Simulation summary

Phosphorus incorporated on the oxygen sublattice in ferroelectric orthorhombic ZrO2 (Wyckoff 4a site, coordinated by 3 Zr and 1 O, mean neighbour distance 2.23 Å) was studied in r2SCAN with HSE06 band edges (remark: this method missed its lab check on levels), where its zero-phonon line energy E_ZPL for capture of a hole by the defect with charge -1 equals 3.09 eV, its relaxation energy E_rel (hole capture, initial charge -1) equals 0.90 eV, its avg. phonon energy (h⁺ capture at q = -1) equals 59 meV, its HR factor S, lower limit (h⁺ capture, charge state -1) equals 15.4, its classical barrier height E_b for nonradiative h⁺ capture at q = -1 equals 1.33 eV and its emission bandwidth at 300 K for hole capture by a center of charge -1 equals 0.60 eV.
Within PBEsol on HSE06 geometries, yttrium incorporated on the aluminum sublattice in corundum (Al2O3) (charge +1, spin 1/2, about C1 symmetry, nucleus: Y with 8 O at 2.06 to 3.07 Å, part of the defect, 4.19 Å from the atom with the most spin) is found to have a N↑ − N↓ in the atom's Voronoi cell of 0.009 electrons.
An O atom (bonded to 4 Zn; 3.80 Å from the defect) at interstitial H (charge -1; as a hydroxyl; nearest metals Zn at 2.0 Å, Zn at 2.2 Å, Zn at 2.6 Å, In at 2.6 Å and Zn at 2.7 Å) in a-InZnO (In:Zn = 1:3) was studied in HSE06 on r2SCAN geometries (remark: such values missed their lab check; a learned potential made the glass; it may ionize in a larger cell; metals trap two of the electrons, and in HSE06 such forms are almost never as stable as charge +1), where its oxygen-17 quadrupolar coupling C_Q equals 2.01 MHz.
3.8 HCl/nm² adsorbed on hydroxylated monoclinic HfO2(001) with an initial bridging-OH coverage of 7.6 nm⁻² (surface area of 1.05 nm² per cell) was studied in rev-vdW-DF2//r2SCAN+rVV10, where its vacuum potential energy step change from the unmodified surface, relative to the deep-slab potential equals 1.13 eV.
Within ωB97M-V//ωB97X-D3(BJ), the gas-phase dissociation Nb(OMe)2⁺ → Nb(OMe) + OCH3⁺ (rearranged) (remark: not checked against measurements) is found to have an energy change on dissociation at 0 K of 5.72 eV.
the dissociation of gaseous In(SH)3 into In(SH)2 and SH was studied in ωB97M-V//ωB97X-D3(BJ) (remark: not checked against measurements), where its BDE at 0 K equals 3.08 eV.
Within rev-vdW-DF2, tricarbonyl(2,3-dimethylbutadiene)ruthenium adsorbed on Mo(110), with half a layer of O in threefold hollows (2×1) (coverage 0.89 × 10¹⁴ cm⁻², molecular state) (remark: at best metastable, as a reacted form is lower in r2SCAN+rVV10) is found to have a d_min(C_ads-Mo_surf) of 2.17 angstrom.
A surface Si atom (bonded to 4 Co and 3 Si; 1.4 Å below the surface's top heavy atom; one of 9 alike) of clean CoSi2(111) surface with Si–Co–Si trilayer termination was studied in r2SCAN on r2SCAN+rVV10 geometries, where its atoms-in-molecules (AIM) charge on Si in the ground state equals 0.61 e and its final-state Bader charge of Si, including the core-hole charge equals -0.44 e.
Within r2SCAN on HSE06 geometries, an interstitial fluorine atom next to substitutional tin in diamond cubic Si (charge 0, spin 1/2, about Cs symmetry, nucleus: Si with 3 Si at 2.33 Å and 1 Sn at 2.51 Å, 2.51 Å from the atom with the most spin) (remark: this charge is never the stable one; probably depends on the cell's size) is found to have a N↑ − N↓ in the atom's Voronoi cell of 0.043 electrons.
A vacant gallium site next to silicon incorporated on the gallium sublattice in wurtzite GaN (charge -2, atom: Si with 4 N at 1.69 to 1.81 Å, part of the defect) was studied in r2SCAN, where its QTAIM atomic charge of Si in the ground state equals 3.04 e.
Within ωB97M-V//ωB97X-D3(BJ), gaseous Si(tBu)F3 (name: (tert-butyl)trifluorosilane) (remark: the ion is at best metastable; a dipole-bound anion wouldn't show in this basis) is found to have an AEA of -0.87 eV.
a Cu adatom on Ag(111) was studied in transition-state theory on PBEsol with r2SCAN+rVV10's prefactor (remark: the same calculation in r2SCAN+rVV10 missed its lab check on barriers; only a scale, as the barrier is under 3 kT), where its hopping rate per path in the easiest direction at 100 °C equals 1.3e+11 s⁻¹, its hopping rate per path in the easiest direction at 250 °C equals 2.9e+11 s⁻¹ and its hopping rate per path in the easiest direction at 400 °C equals 4.5e+11 s⁻¹.